First-principles data

* orthorhombic MnLi5NaCl8 (Immm): HSE06 (remark: doubtful: it includes the strain energy of another functional's geometry) excess enthalpy over a mechanical mixture of Fm-3m Na6MnCl8 and Fm-3m Li6MnCl8 9.614 meV/atom